DFT results

At the DD-r²SCAN level, a complex of Mg on the Si site and Ga on the Si site in 4H-SiC in P63mc, #186 (global-minimum configuration found for each charge state) (remark: not checked against measurements) shows a defect relaxation volume for q = 0 of 11.7 Å^3, a formation energy sensitivity to equibiaxial tensile strain in the (001) plane for the defect with charge 0, ∂E_form/∂ε of -354 meV/%, a strain derivative of the defect formation energy for uniaxial stress along [100] (tensile strain positive), charge state 0, minimum over defect orientations of -143 meV/% and a strain derivative of the defect formation energy for uniaxial stress along [100] (tensile strain positive), charge state 0, maximum over defect orientations of -137 meV/%.
According to HSE06, a complex of S on the O site and P on the Si site in alpha-quartz SiO2 (global-minimum configuration found for each charge state) (remark: not checked against measurements) has a ΔV_rel (q = +1, EF = EV) of 7.4 Å^3, a relaxation volume in charge state +1 with the Fermi level at the conduction band minimum of 24.2 Å^3, a ∂E^f/∂ε_biax, (001) plane, tensile ε > 0, q = +1, EF = VBM of -27 meV/%, a strain derivative of the defect formation energy for uniaxial stress along [100] (tensile strain positive), charge state +1, EF at the VBM, minimum over defect orientations of -33 meV/% and a max ∂E_form/∂ε for [100] uniaxial stress, tension positive, maximum taken over orientations, charge state q = +1, εF = VBM of 14 meV/%.
According to DD-r²SCAN, a complex of Sb on the Ge site and Ga on the Ge site in argutite (GeO2) (global-minimum configuration found for each charge state) (remark: not checked against measurements) has a defect relaxation volume for q = 0 of 8.8 Å^3, a formation energy sensitivity to equibiaxial tensile strain in the (001) plane for the defect with charge 0, ∂E_form/∂ε of -160 meV/% and a strain derivative of the defect formation energy under uniaxial tension along [100], charge state 0 of -42 meV/%.
At the HSEsol level, a complex of Sn on the Ga site and Li on the Ga site in β-Ga2O3 (global-minimum configuration found for each charge state) (remark: not checked against measurements) shows a ΔV_rel (q = +1, EF = EV) of 8.7 Å^3 and a relaxation volume in charge state +1 with the Fermi level at the conduction band minimum of 15.8 Å^3.
At the HSE06 level, As on N's site next to Cd on Ga's site in wurtzite GaN in P63mc (in its lowest form at each charge) (remark: not checked against measurements) shows a defect relaxation volume for q = 0 of 23.7 Å^3, a formation energy sensitivity to equibiaxial tensile strain in the (001) plane for the defect with charge 0, ∂E_form/∂ε of -400 meV/%, a strain derivative of the defect formation energy for uniaxial stress along [100] (tensile strain positive), charge state 0, minimum over defect orientations of -195 meV/% and a strain derivative of the defect formation energy for uniaxial stress along [100] (tensile strain positive), charge state 0, maximum over defect orientations of -106 meV/%.
At the HSE06 level, a complex of interstitial H and La on the Hf site in ferroelectric orthorhombic HfO2 (global-minimum configuration found for each charge state) (remark: not checked against measurements) shows a ΔV_rel (q = -2, EF = EV) of 16.1 Å^3, a relaxation volume in charge state -2 with the Fermi level at the conduction band minimum of 13.3 Å^3, a ∂E^f/∂ε_biax, (001) plane, tensile ε > 0, q = -2, EF = VBM of -222 meV/% and a dE_f/dε (uniaxial stress ∥ [100], tensile ε > 0, q = -2, EF = E_VBM) of -38 meV/%.
According to HSE06, Tc on In's site in zinc-blende InP in F-43m (in its lowest form at each charge) has a ΔV_rel (q = +2, EF = EV) of -7.6 Å^3, a relaxation volume in charge state +2 with the Fermi level at the conduction band minimum of 20.8 Å^3, a ∂E^f/∂ε_biax, (001) plane, tensile ε > 0, q = +2, EF = VBM of 30 meV/% and a dE_f/dε (uniaxial stress ∥ [110], tensile ε > 0, q = +2, EF = E_VBM) of 15 meV/%.
At the HSE06 level, a complex of Si on the Al site and Cl on the O site in alpha-Al2O3 (global-minimum configuration found for each charge state) (remark: not checked against measurements) shows a defect relaxation volume for q = 0 of 19.0 Å^3, a formation energy sensitivity to equibiaxial tensile strain in the (001) plane for the defect with charge 0, ∂E_form/∂ε of -513 meV/%, a strain derivative of the defect formation energy for uniaxial stress along [100] (tensile strain positive), charge state 0, minimum over defect orientations of -211 meV/% and a strain derivative of the defect formation energy for uniaxial stress along [100] (tensile strain positive), charge state 0, maximum over defect orientations of -152 meV/%.